DFT results

- La3NiIn11 (space group P4/mmm): r2SCAN meta-GGA CIELAB lightness 87, colour parameter a* -1, color parameter b* 4, chroma C* 4
- Pd₂SmGe (space group #62): r2SCAN meta-GGA CIELAB lightness 78, colour parameter a* -2, color parameter b* 8, chroma C* 9
- PtWNb₆ (space group #139): r2SCAN meta-GGA CIELAB lightness 84, colour parameter a* 1, color parameter b* 4, chroma C* 5
- Sc6PdSb2 (space group P-62m): r2SCAN meta-GGA CIELAB lightness 69, colour parameter a* 2, color parameter b* 3, chroma C* 4
- YGeS (space group #129): r2SCAN meta-GGA CIELAB lightness 76, colour parameter a* 0.00, color parameter b* 21, chroma C* 21
- CuHo₂Ge₆ (space group #38): r2SCAN meta-GGA CIELAB lightness 83, colour parameter a* 0.00, color parameter b* 2, chroma C* 2
- La6SnSb (space group P4/mmm): r2SCAN meta-GGA CIELAB lightness 82, colour parameter a* 1, color parameter b* 13, chroma C* 13
- Zn₁₂Ni₅Ca₂ (space group #166): r2SCAN meta-GGA CIELAB lightness 81, colour parameter a* 4, color parameter b* 3, chroma C* 5
- Zn₄RuHf₅ (space group #123): r2SCAN meta-GGA CIELAB lightness 80, colour parameter a* 0.00, color parameter b* 3, chroma C* 3
- CdCu₂ Laves phase (space group #194): r2SCAN meta-GGA CIELAB lightness 90, colour parameter a* 4, color parameter b* 10, chroma C* 10
- AlTi₃Zr₂ (space group #190): r2SCAN meta-GGA CIELAB lightness 80, colour parameter a* -1, color parameter b* 1, chroma C* 1
- Au₅CuLa₆ (space group #71): r2SCAN meta-GGA CIELAB lightness 84, colour parameter a* -10, color parameter b* 18, chroma C* 21
- Al₄AgYGe₂ (space group #166): r2SCAN meta-GGA CIELAB lightness 78, colour parameter a* -4, color parameter b* 0.00, chroma C* 4
- V5MoSb2 (space group P-4m2): r2SCAN meta-GGA CIELAB lightness 83, colour parameter a* 1, color parameter b* 1, chroma C* 1
- GaPd₂La₂ (space group #12): r2SCAN meta-GGA CIELAB lightness 78, colour parameter a* 2, color parameter b* 11, chroma C* 12
- TiAs₂ (space group #12): r2SCAN meta-GGA CIELAB lightness 76, colour parameter a* 1, color parameter b* -2, chroma C* 2